- pristine Ti(0001), surface Ti atom (bonded to H and 9 Ti, and to N of the adsorbate; 0.1 Å above the adsorbate-free surface's top heavy atom) beside the adsorbed product of the step NH3 → NH2* + H* (NH3 dissociates at a bond to H), adsorption density 0.84 nm⁻²: r²SCAN on r²SCAN+rVV10 geometries (remark: the product may have lower forms) Bader effective charge of titanium in the ground state 0.64 e, Bader charge on core-ionised Ti, counting the hole's positive charge -0.06 e
- bulk AlAs (F-43m) in which Zn substitutes for 6.25% of the Al (N_Zn = 1.4×10²¹ cm⁻³), neutral dopants in a periodic supercell, undoped r2SCAN lattice parameters, without SOC: HSE06 on r²SCAN geometries (remark: not checked against measurements) hole Fermi energy E<sub>v</sub> − E<sub>F</sub> of the undoped host at equal hole density in the rigid-band approximation 0.238 eV, rigid-band density of states at the Fermi level of the undoped host at the same hole concentration 8.6e+21 per eV per cm³
- cubic ordered Ga<sub>0.25</sub>Al<sub>0.75</sub>P in P-43m, #215, Pd<sub>i</sub>, chemically ordered alloy: r²SCAN with HSE06 band edges (remark: a lower state may be missing; a further charge may be stable) lowest thermodynamically stable charge state 0.00 e
- rutile germania, Si<sub>Ge</sub>–Ga<sub>Ge</sub>, charge state +1, S = 1, approximately Cs symmetry: DD-PBE0 on HSE06 geometries total spin population on the Ga atoms -0.01 electrons, total spin population on the Ge atoms -0.03 electrons, total spin population on the O atoms 2.05 electrons, total spin population on the Si atoms -0.01 electrons
- Al(N(CH3)2)2(dmap) adsorbed on Al-terminated Ni2Al3(10-11), dmap: 1-dimethylamino-2-propoxide: optB88-vdW//rev-vdW-DF2 (remark: the same calculation in rev-vdW-DF2 missed its lab check) E<sub>ads</sub> (negative if bound) -3.18 eV, formation energy (reference states: Al(s), CH<sub>4</sub>(g), H<sub>2</sub>O(g), NH<sub>3</sub>(g), H<sub>2</sub>(g)) 2.71 eV
- amorphous oxide with a metal composition of In:Ga:Zn = 3:1:1, Zn atom (neighbours O at 1.96, 2.00, 2.18 and 2.29 Å; H at 1.57 Å; nearest metal Ga at 2.94 Å; 1.57 Å from the defect) at interstitial H (charge -1; as H on metal; nearest metals Zn at 1.6 Å, In at 2.0 Å, In at 2.7 Å, Ga at 3.1 Å and In at 3.4 Å): DFT (r2SCAN) (remark: not checked against measurements; a learned potential made the glass; usually not the lowest form at this charge; without the cell's charged background, about 0.2 eV higher per unit of positive charge; with the core hole its sign may differ) Zn 1s binding energy shift in the initial-state approximation, relative to the Zn mean in the pristine film 0.39 eV, initial-state contribution to the Zn 1s binding energy shift, referenced to the same atom with no defect present 0.10 eV
- reaction AlH(CH<sub>3</sub>)<sub>2</sub>* → AlH(CH<sub>3</sub>)* + CH<sub>3</sub>* on the Al/Sc termination of Al<sub>3</sub>Sc(111) precovered by Cl at 8.6 per nm², 1.16 nm² surface supercell: harmonic transition-state theory on rev-vdW-DF2 (remark: this method missed its lab check on clean surfaces' barriers; any barrier to entering the layer is left out) log₁₀ of the reaction probability per gas-surface collision at 300 °C, without blocking by the layer -5.8
- hydrogenated amorphous silicon, with 10% H (modelled as H12Si108), reaction Si-H + HBr → Si-Br + H2 of one molecule with one Si-H bond, at one 1.5 Å bond picked as typical, with the attacked Si bonded to 2 H and 2 Si, and the leaving H to 1 Si: r²SCAN+rVV10 (remark: this method missed its lab check on reaction energies; a learned potential made the glass; some cells of the glass have a lower form; the molecule splits at another bond first) reaction energy (relative to the gas-phase molecule and pristine glass, by-product in the gas phase, negative if exothermic) -0.26 eV